First-principles data

At the r²SCAN, with independent particles level, SrMg2Au (space group Cmcm) shows a film extinction coefficient at 193 nm of 1.18, a n (film, λ = 193 nm) of 0.88 and a film thickness required to reach an optical density of 3 at 193 nm of 96 nm.
According to r²SCAN, with independent particles, SrLaCd (space group I4/mmm) has a film extinction coefficient at 193 nm of 1.53, a n (film, λ = 193 nm) of 0.84 and a film thickness required to reach an optical density of 3 at 193 nm of 75 nm.
According to r²SCAN, with independent particles, BaAu3Cd2 (space group Pnma) has a film extinction coefficient at 193 nm of 1.27 and a n (film, λ = 193 nm) of 0.99.
At the r²SCAN, with independent particles level, Th3OsSe2 (space group C2/m) shows a film extinction coefficient at 193 nm of 2.51 and a n (film, λ = 193 nm) of 1.77.
At the r²SCAN+rVV10, with independent particles level, Tm4Bi3Te (space group Cmmm) shows a film extinction coefficient at 193 nm of 2.10 and a n (film, λ = 193 nm) of 1.64.
At the r²SCAN with the gap of HSE06, with independent particles level, La3Si6N11 (space group P4bm) shows a film extinction coefficient at 193 nm of 0.88 and a n (film, λ = 193 nm) of 2.63.
According to r²SCAN, with independent particles, Au6Cd8Al (space group R-3) has a film extinction coefficient at 193 nm of 1.22, a n (film, λ = 193 nm) of 0.86 and a film thickness required to reach an optical density of 3 at 193 nm of 93 nm.
According to r²SCAN, with independent particles, YHf2Ru3 (space group P4/mmm) has a film extinction coefficient at 193 nm of 2.62, a n (film, λ = 193 nm) of 2.01 and a film thickness required to reach an optical density of 3 at 193 nm of 40 nm.
According to r²SCAN, with independent particles, Fe5Ir4 (space group I4/mmm) has a film extinction coefficient at 193 nm of 1.94, a n (film, λ = 193 nm) of 1.18 and a film thickness required to reach an optical density of 3 at 193 nm of 57 nm.
At the r²SCAN+rVV10, with independent particles level, NaCl-type yttrium monoantimonide shows a film extinction coefficient at 193 nm of 1.79 and a n (film, λ = 193 nm) of 1.66.
At the r²SCAN, with independent particles level, Sc6Mg2N (space group Fm-3m) shows a film extinction coefficient at 193 nm of 1.81, a n (film, λ = 193 nm) of 1.22 and a film thickness required to reach an optical density of 3 at 193 nm of 61 nm.
According to r²SCAN, with independent particles, MnZn2Ga (space group P4/mmm) has a film extinction coefficient at 193 nm of 2.59 and a n (film, λ = 193 nm) of 0.88.
According to r²SCAN with the gap of HSE06, with independent particles, Tl2PbO4 (space group Fd-3m) has a film extinction coefficient at 193 nm of 1.22 and a n (film, λ = 193 nm) of 2.18.
At the r²SCAN+rVV10, with independent particles level, SrRh2Sn2 (space group P4/nmm) shows a film extinction coefficient at 193 nm of 1.47 and a n (film, λ = 193 nm) of 1.67.
According to r²SCAN, with independent particles, Mg2AgIn (space group Fm-3m) has a film extinction coefficient at 193 nm of 1.49, a n (film, λ = 193 nm) of 0.41 and a film thickness required to reach an optical density of 3 at 193 nm of 80 nm.
At the r²SCAN, with independent particles level, GdNiGa3 (space group I4mm) shows a film extinction coefficient at 193 nm of 2.34 and a n (film, λ = 193 nm) of 1.16.